First-principles data

Compound; Space group; Case; Theory; Remark; Defect formation energy [eV]
ordered Ga0.75Al0.25Sb; R3m; V(Sb)⁰ (site 4 of 4), 32-atom cell, from the pure elements; DFT-LDA; -; 2.87
GeS; -; Ge(S)⁰ in a sheet, 32-atom cell, S-rich; PBE+D3; doubtful: it includes the strain energy of another functional's geometry; 2.85
PbBr2; P3m1; Pb(i)⁰, 36-atom cell, Br-rich; r2SCAN+rVV10; -; 5.16
RhO2; P42/mnm; neutral Rh vacancy, 24-atom cell, O-rich; SevenNet-0 (machine-learned potential); -; 2.36
W2Mo2SSe7; Pm; neutral Mo vacancy (next to 6 Se), 24-atom cell, from the pure elements; PET-OMAD-S (machine-learned potential); doubtful: it includes the strain energy of another functional's geometry; 5.07
In5AlN6; P3m1; neutral N interstitial, 36-atom cell, from the pure elements; SevenNet-l3i5+D3(BJ) (machine-learned potential); -; 1.23
B2 YAg; -; Y(Ag)⁰, 32-atom cell, Y-rich; DFT-LDA; doubtful: it includes the strain energy of another functional's geometry; 0.68
kyanite (Al2SiO5); -; V(Al)⁰ (site 4 of 4), 32-atom cell, from the pure elements; vdW-DF-cx; doubtful: it includes the strain energy of another functional's geometry; 12.42
SnHf2SiO8; Cmm2; Si(Hf)⁰ (site 1 of 2), 24-atom cell, from the pure elements; MACE-MPA-0 (machine-learned potential); -; 4.24
ScBiSTe2; R3m; Te(Bi)⁰ (site 2 of 2), 30-atom cell, from the pure elements; PET-OMat-S (machine-learned potential); doubtful: it includes the strain energy of another functional's geometry; 0.68
ordered Ga0.4In0.6As; Cm; V(Ga)⁰ (site 1 of 2), 40-atom cell, from the pure elements; MACE-MPA-0+D3(BJ) (machine-learned potential); -; 2.14
ordered Mo0.5W0.5Si2; Cmmm; V(Si)⁰ (next to 3 Mo, 5 Si and 2 W), 36-atom cell, from the pure elements; GGA-PBEsol; -; 3.13